First-principles data

formula	symmetry	case	method	remark	density of states within about 0.4 eV of the Fermi energy [states/eV per atom]
orthorhombic TiNbO$_{4}$	Pmn2$_{1}$	-	PBE	doubtful	0.443
trigonal Ge$_{6}$Si$_{5}$C	P3m1	at 5 GPa	PBEsol	-	0.107